{"compound": "w-aluminum nitride", "system": "substitutional Er impurity at the Al site (ErAl), charge state 0, defect concentration 1×10²⁰ cm⁻³, orientational average", "method": "PBEsol (partly with r²SCAN force constants) + T-matrix and Boltzmann transport", "remark": "the same calculation in r2SCAN missed its lab check", "phonon thermal conductivity degradation (T = 300 K) [%]": 66, "increase in thermal resistivity at room temperature [m K/kW]": 6.3}
{"compound": "gaseous ZnMe(SH)⁻", "system": "doublet, anion of: methyl(sulfanyl)zinc", "method": "ωB97X-D3(BJ)", "distance between the zinc and carbon atoms [Å]": 2.034, "distance between the zinc and sulfur atoms [Å]": 2.328, "bond angle ∠(C–Zn–S) [degrees]": 120}